First-principles data

r2SCAN+rVV10 predicts that BiBa4AsBr2 [P2/m, no. 10] has a 5p orbital population per Ba atom (occupied states) of 6.0, an occupied Ba 5p band center relative to the valence band maximum of -13.45 eV, a 6s orbital population per Bi atom (occupied states) of 1.8, an occupied Bi 6s band center relative to the valence band maximum of -9.09 eV, a 6p orbital population per Bi atom (occupied states) of 5.0 and an occupied Bi 6p band center relative to the valence band maximum of -0.59 eV.

r2SCAN+rVV10 predicts that UHf3Se8 [C2/m] has a mean Bader charge on uranium atoms of 1.94 e, a mean Bader charge on hafnium atoms of 2.08 e and a mean Bader charge on selenium atoms of -1.02 e.

r²SCAN predicts that Zr3RhN [Cmcm] has a calculated E_g of 0.00 eV.

r2SCAN+rVV10 predicts that indium monobismuthide [Immm, no. 71] has a 5s orbital population per In atom (occupied states) of 1.4, an indium 5s band centre (filled states only, Fermi level at zero) of -4.87 eV, a 5p orbital population per In atom (occupied states) of 1.7, a 6s orbital population per Bi atom (occupied states) of 1.7, a bismuth 6s band centre (filled states only, Fermi level at zero) of -10.78 eV and a 6p orbital population per Bi atom (occupied states) of 3.1.